First-principles data

With DFT (r2SCAN), we obtain for a (100) film of W3Al8 (about 13 Å thick ({320} on the underlying tetragonal axes), with Cu for the outermost Al) a computed bandgap energy of 0.00 eV.

Calculations on Bi6Sb4SeS (C2/m) with PBEsol+D3 yield a DOS within ~0.4 eV of EF of 0.487 states/eV per atom.

With rev-vdW-DF2, we obtain for a neutral N vacancy in Y4N2S2Se (C2/m) (27-atom cell, from the pure elements) (remark: doubtful: it includes the strain energy of another functional's geometry) a formation energy of 3.63 eV.

With DFT-PBEsol, we obtain for ZnCu5Sc6 (010) (No. 65) (film thickness 6.8 Å) a surface energy per unit area of 1.46 J/m2.

With DFT (r2SCAN), we obtain for germanium replacing silicon in X1-LSO (on 1 of 4 sublattice sites) a substitutional energy of 3.74 eV.

Calculations on Bi2SnAs2S7 (No. 8) with DFT (r2SCAN) (remark: doubtful: it includes the strain energy of another functional's geometry) yield an enthalpy of formation of -0.25 eV/atom.

With DFT-PBEsol, we obtain for pyrochlore Mo2Y2O7 a DOS within ~0.4 eV of EF of 0.310 states/eV per atom, a degree of spin polarisation around EF of 82.56 % and a highest spin magnetic moment among all atomic sites of 1.246 μB.

With HISS, we obtain for NiNbAs (100) (No. 62) (film thickness 9.4 Å) a computed bandgap energy of 0.00 eV.

With optPBE-vdW, we obtain for the (110) surface of AuAlS2 (P2/c) (15.7 Å film) a valence band maximum below the vacuum level of 6.34 eV.

Calculations on a (110)-oriented film of Ag3Y2Ba (thickness: approx. 8 Å, indexing: ordered cell, substitution: Eu for outermost Ba) with DFT-PBEsol yield an electron work function of 3.15 eV.

With TM, we obtain for tin replacing germanium in ZnGePAs (No. 24) (on 1 of 8 sublattice sites) (remark: doubtful: it includes the strain energy of another functional's geometry) a substitutional energy of 0.05 eV.

With DFT (r2SCAN), we obtain for Ga4AlNP4 (No. 1) a direction-averaged hole mass mh (harmonic mean) of 0.326 m_e and a ΔH_mix relative to Al5NP4 (I-4) and Ga5NP4 (I-4) of -7.804 meV atom⁻¹.

With DFT (r2SCAN), we obtain for a neutral tin monovacancy in SnGe5Si2 (No. 25) (32 atoms per supercell) a mean outward NN displacement Δr around the defect of -0.380 Å and a max. displacement of host atoms of 0.627 Å.

Calculations on NbRh2Zn (I4/mmm) with PET-MAD-S 1.6 (machine-learned potential) (remark: doubtful: it relaxed to a cell whose proportions differ from the given one's by over 8%) yield an enthalpy of formation of -0.60 eV/atom.

With hybrid DFT (HSE06), we obtain for a neutral barium monovacancy in IrSr5Ba4 (No. 139) (30 atoms per supercell) a DOS within ~0.4 eV of EF of 0.922 states/eV per atom.

Calculations on Ni2Ca2OF11 (No. 1) (large pair separation) with DFT-PBEsol yield a computed width of the largest electronic gap close to EF of 0.419 eV and a computed E_gap (HOMO-LUMO) of 0.419 eV.

With DFT (r2SCAN), we obtain for Zn4AgNi (100) (No. 12) (film thickness 8.6 Å) an electron work function of 3.69 eV.

Calculations on In5Zr4Sc (101) (No. 123) (film thickness 9.3 Å) with DFT-PBEsol yield a DOS within ~0.2 eV of EF of 0.913 states/eV per atom.

Calculations on Cs2SnCl2I2 (I4/mmm) with DFT-PBEsol yield a direction-averaged hole mass mh (harmonic mean) of 0.222 m_e, an isotropic shear modulus μ (Hill approximation) of 6.18 GPa, a polycrystalline Young's modulus (Hill) of 16.40 GPa, a c11 of 39.60 GPa and a c12 of 9.34 GPa.

With DFT (r2SCAN), we obtain for Zn2Ca3Si4 (010) (No. 12) (film thickness 8.2 Å) a DOS within ~0.2 eV of EF of 0.361 states/eV per atom.

With DFT-PBEsol, we obtain for Sn2AuCo3 (10-10) (No. 164) (film thickness 7.5 Å) a computed bandgap energy of 0.00 eV.

Calculations on a neutral tellurium monovacancy (site 2 of 3) in MoW3S5Te3 (No. 6) (supercell size: 24 atoms, reference: pure elements) with DFT (LDA) (remark: doubtful: it includes the strain energy of another functional's geometry) yield a formation energy of 2.52 eV.

Calculations on SnZn2GeAs4 (No. 5) with PET-MAD-S 1.6+D3(BJ) (machine-learned potential) yield a mean atomic volume of 23.5 Å³/atom.

Calculations on cubic perovskite NbBaO3 with r2SCAN+rVV10 yield a DOS within ~0.4 eV of EF of 0.249 states/eV per atom.

With r2SCAN+SOC, we obtain for AlTi5HfC3 (No. 160) a DOS within ~0.4 eV of EF of 0.468 states/eV per atom.

With DFT-PBEsol, we obtain for scandium(III) sulfide (001) (No. 70) (film thickness 10.9 Å) a valence band maximum below the vacuum level of 5.54 eV.

Calculations on NiPd (001) (No. 12) (film thickness 4.3 Å) with WC yield a net spin moment of 0.55 μ_B/atom.

Calculations on a sheet of BiAs3S6 (P21/m) (1 layer) with PET-OMAD-S+D3(BJ) (machine-learned potential) yield an enthalpy of formation of -0.19 eV/atom.

Calculations on chlorine replacing selenium in Cd4AsSe2I (No. 121) (on 1 of 8 sublattice sites) with PET-MAD-S 1.6 (machine-learned potential) yield a substitutional energy of 0.05 eV.

Calculations on magnesium germanide (10-10) (No. 189) (film thickness 12.3 Å) with DFT (r2SCAN) yield an avg. NN distance rNN of 2.705 Å, a slab thickness d between the centres of the outermost atoms of 10.62 Å and a smallest interatomic separation of 2.587 Å.

With DFT-PBEsol, we obtain for SnZnKCs (No. 40) a K0 of 14 GPa.

With PET-OMAD-S (machine-learned potential), we obtain for PdCuAu3 (Cm) a mean atomic volume of 15.4 Å³/atom.